DFT results

| Formula | Space group | Method | Remark | Highest zone-center phonon frequency [cm-1] |
|---|---|---|---|---|
| In3GaSbAs3 | P3m1, no. 156 | r²SCAN | without LO-TO splitting | 241 |